Calculated properties

[DFT (PBEsol)] Ti at the Σ3 (112)[1-10] symmetric tilt grain boundary in fcc Rh, one solute atom per 0.71 nm² (remark: only its sign in r2SCAN was checked against measurements): free-surface minus interface segregation energy per solute atom (Rice-Wang, negative = embrittling), with the most stable site on either fracture surface = -0.33 eV
[r2SCAN meta-GGA] indium gallium zinc oxide (space group P2/m), Sb atom occupying a Ga lattice site, cation-ordered structure, total magnetic moment 1 μB for q = +1 and 0 μB for q = 0 (remark: one charge is never the lowest (negative U); this method missed its lab check): (+1/0) thermodynamic transition level above the valence band edge = 1.57 eV, (+1/0) thermodynamic transition level below the conduction band edge = 0.22 eV